Calculated properties

## ferroelectric orthorhombic HfO2, substitutional In on the Hf site (In_Hf), spin magnetic moments of 1 and 0 μB in charge states -2 and -3, respectively
HISS + one-dimensional multiphonon theory with HSE06 coupling results
remark: one charge is never the lowest (negative U); the same atoms are lower as another defect; such values missed their lab check badly, and real capture can be far faster
direct multiphonon capture cross-section at 300 K (electron capture at charge -2): 1.7e-19 cm²